DFT results

Task: estimate the GFN1-xTB (tight binding) result for orthorhombic ordered Ta0.5Nb0.5WSe4 (space group Pmm2) ((010)-plane biaxial strain: -1.2%).
Answer: DOS near E_F (about ±0.4 eV) 0.488 states/eV per atom, energy difference ΔE with respect to the unstrained lattice 2.867 meV per atom and direction-averaged in-plane stress σ_ip (positive for tension) -2.057 GPa

Q: What does LDA give for alpha-Nb2C (space group Pnma)?
A: The DOS near E_F (about ±0.4 eV) is 0.458 states/eV per atom.

Q: What does PBEsol give for tetragonal Fe9PtNi2 (space group P4/mmm)?
A: The DOS near E_F (about ±0.4 eV) is 1.038 states/eV per atom, the spin polarisation near the Fermi level is -44.34 % and the maximum atom-resolved spin moment is 2.678 μB.

Q: What does PBE give for monoclinic Pt7NiGe2Si6 (space group Pm) (+1.6% axial strain along [100] at fixed cross-section)?
A: The DOS near E_F (about ±0.4 eV) is 0.267 states/eV per atom.